First-principles data

- orthorhombic FeMnNi₅Pt (Amm2, orthorhombic), ε_[100] = +2%, uniaxial: PBEsol+DMFT maximum dynamically screened moment of a d shell in the paramagnetic state 3.536 Bohr magnetons, maximum instantaneous local moment of a d shell 3.699 Bohr magnetons
- PtCo2PdNi4 (Pmmm), +1% uniaxial strain along [100], other dimensions held: EAM (force field) E_strained − E_unstrained 0.822 meV/atom, uniaxial tensile stress (negative in compression) 2.210 GPa